Calculated properties

Na4PbO4 (P-1) / r2SCAN+rVV10 / bulk modulus K 52 GPa